Calculated properties

Ga₂AlAs₃ [No. 146], substitutional Si impurity at the Al site (site 1 of 2), 1-in-8 replacement; PBEsol (remark: doubtful); substitution energy: 1.49 eV
Pd₃In₂S₂ [No. 166]; HSE06; density of states within about 0.4 eV of the Fermi energy: 0.328 states/eV per atom
Ba₃Rh(100) slab [No. 63], 10.6 Å slab; PBEsol; vacuum work function: 2.44 eV
TaNb₄Ge₃(100) slab [No. 140], 10.1 Å slab; PBEsol; vacuum work function: 4.36 eV
CaGe2O5 [P-1], W substituting for Ge (site 2 of 3), 1 in 12; r2SCAN+rVV10; substitution energy: 0.26 eV
Li₄CuNCl₂ [No. 71]; LDA; minimum optical phonon frequency ω_min at the Γ point (imaginary modes negative): 115.6 cm-1
Cs₂MgSnTe₄(100) slab [No. 121], 9.0 Å slab; N12-SX; electron affinity χ: 3.27 eV
TaSn₃S₈ [No. 12], 2D form, N = 2 layers; r2SCAN+D3(BJ); mean nearest-neighbour distance: 2.513 Å; thickness between the outermost atoms: 8.976 Å; average layer-to-layer distance: 5.907 Å
NiAu2Sb6 [P-31m], (11-20) surface, 13.6 Å film; optB88-vdW; density of states within about 0.2 eV of the Fermi energy: 0.483 states/eV per atom
TiCoP [No. 62]; PBEsol+DMFT; maximum long-time d-shell magnetic moment in the paramagnetic phase: 0.061 Bohr magnetons; max. instantaneous d moment: 1.613 Bohr magnetons; mass enhancement m*/m: 1.248
Ni9In2Sn [P4/mmm]; r²SCAN (remark: doubtful: two programs disagree under PBEsol); density of states within about 0.4 eV of the Fermi energy: 0.714 states/eV per atom
Ru₂Co₃Ni₅Ag₆ [No. 1]; r²SCAN; magnetic moment per atom: 0.80 μB/atom
LaScSe₂(11-20) slab [No. 166], 4.0 Å slab; LDA (remark: doubtful); density of states within about 0.2 eV of the Fermi energy: 0.917 states/eV per atom
Cd4Te3Se [P-43m]; r²SCAN; V/N: 33.6 Å³/atom
AISe [No. 166], substitutional Pt impurity at the Ag site, 1-in-7 replacement; PBEsol; substitution energy: 0.20 eV
NaLiCa2In2F12 [P3]; TM (remark: doubtful); directionally averaged hole effective mass (harmonic mean): 6.086 m₀
MgPt₅Ag₂ [No. 12]; r²SCAN; a-axis length: 5.599 Å; b-axis lattice constant: 5.599 Å; unit-cell parameter c: 8.477 Å
Ru₃CoAl₄(100) slab [No. 139], 10.4 Å slab; SevenNet-l3i5 (machine-learned potential); surface energy: 2.30 J m⁻²
Hf₃S₄SeTe [No. 8]; r2SCAN+D3(BJ); a-axis length: 19.23 Å; b-axis lattice constant: 3.704 Å; unit-cell parameter c: 6.222 Å
Pd₂CuAl₃(101) slab [No. 123], 8.6 Å slab; HSE06; calculated electronic band gap: 0.00 eV
Ag₂CuSnSe₄ [No. 82], neutral Ag self-interstitial, 32-site supercell; GAM; density of states within about 0.4 eV of the Fermi energy: 0.504 states/eV per atom
AgAlO2 [P63/mmc], Ru substituting for Ag, 1 in 8; r2SCAN0; net μ_spin per cell: 3 Bohr magnetons; highest spin magnetic moment among all atomic sites: 2.319 Bohr magnetons
Mn3Co8Si5 [Pm-3m], neutral Co-on-Si antisite (site 1 of 3), 32-atom cell; PBEsol+DMFT; maximum long-time d-shell magnetic moment in the paramagnetic phase: 3.335 Bohr magnetons; max. instantaneous d moment: 3.526 Bohr magnetons
Hf₂TiGa₂ [No. 127]; PET-OMat-S (machine-learned potential); c44: 99.84 GPa; Poisson's ratio (Voigt–Reuss–Hill average): 0.263; vL (polycrystal): 4.600 km s⁻¹; S-wave velocity of the polycrystalline material: 2.608 km s⁻¹; θD from the mean sound velocity: 326.0 K
W2MoVTe8 [P3m1], neutral W vacancy (site 1 of 2), 36-atom cell; r²SCAN (remark: doubtful: the moment doesn't fit the electron count, so bands are partly filled on this k-mesh); calculated electronic gap between occupied and empty levels: 0.000 eV
MgTiNi [P4/nmm]; r²SCAN; calculated electronic band gap: 0.00 eV
K2CuCoH6 [P-3m1], (11-20) surface, 5.6 Å film; HSE06; slab thickness between the outermost nuclei: 4.348 Å; min. internuclear distance: 1.565 Å
RuRh₂Pt(100) slab [No. 139], 3.8 Å slab; r²SCAN; surface energy: 2.66 J m⁻²
Ta₂NbWS₈ [No. 25], neutral missing Ta atom (site 2 of 2), 24-site supercell; rVV10; density of states within about 0.4 eV of the Fermi energy: 0.539 states/eV per atom
RbLiCl2 [P4/nmm], (100) surface, 11.8 Å film; PBEsol; ionisation energy: 6.45 eV
Ba₂CuGe₃ [No. 69]; HSE06; density of states within about 0.4 eV of the Fermi energy: 0.214 states/eV per atom
thallic chloride [No. 12]; HSE06+D3; compression modulus: 12 GPa